We ran r²SCAN+rVV10 with independent particles and HSE06's gap, at long wavelengths on LaAlS3 (space group Pnma) (gap: HSE06, wavelength: 589, thickness: 500) and found that its independent-particle refractive index in the long-wavelength limit is 2.67 and its zero-frequency birefringence at the independent-particle level is 0.030.
We ran r²SCAN with independent particles and HSE06's gap, at long wavelengths on B1 SrO (gap: HSE06, wavelength: 589, thickness: 500) and found that its independent-particle refractive index in the long-wavelength limit is 1.82 and its zero-frequency birefringence at the independent-particle level is 0.000. When SrO (Fm-3m) is measured, the refractive index is 1.87 (at 589.3 nm, 293 K).
We ran r²SCAN+U with independent particles and r²SCAN+U's gap, at long wavelengths on trirutile Cr2WO6 (gap: own, wavelength: 589, thickness: 500) and found that its independent-particle refractive index in the long-wavelength limit is 2.56 and its zero-frequency birefringence at the independent-particle level is 0.126.
We ran r²SCAN+rVV10 with independent particles and G0W0's gap, at long wavelengths on alacranite (As8S9) (gap: G0W0, wavelength: 589, thickness: 500) and found that its independent-particle refractive index in the long-wavelength limit is 2.54 and its zero-frequency birefringence at the independent-particle level is 0.082. Measurements on it find a refractive index of 2.52 (alacranite, at 589 nm, greatest principal value).
We ran r²SCAN+U with independent particles and HSE06's gap, at long wavelengths on Cs2MnF4 (space group I4/mmm) (gap: HSE06, wavelength: 589, thickness: 500) and found that its independent-particle refractive index in the long-wavelength limit is 1.55 and its zero-frequency birefringence at the independent-particle level is 0.000.
We ran r²SCAN+U with independent particles and HSE06's gap, at long wavelengths on NaMnVO4 (space group Pnma) (gap: HSE06, wavelength: 589, thickness: 500) and found that its independent-particle refractive index in the long-wavelength limit is 2.04 and its zero-frequency birefringence at the independent-particle level is 0.057.
When Sr3Nb2O8 (space group R-3m) (gap: G0W0, wavelength: 589, thickness: 500) is calculated with r²SCAN with independent particles and G0W0's gap, at long wavelengths, the independent-particle refractive index in the long-wavelength limit is 1.86 and the zero-frequency birefringence at the independent-particle level is 0.024.
When Ag2ZnSiTe4 (space group I-4) (gap: HSE06, wavelength: 589, thickness: 500) is calculated with r²SCAN with independent particles and HSE06's gap, at long wavelengths, the independent-particle refractive index in the long-wavelength limit is 2.94 and the zero-frequency birefringence at the independent-particle level is 0.022.